chalcopyrite MgSiN2 was studied in LAK, where its electron band mass equals 0.43 m0. C5H8F4N2O [C2/c] (ε_biax = -0.75% in the (001) plane) was studied in PBEsol+D3, where its theoretical min. direct gap equals 4.297 eV.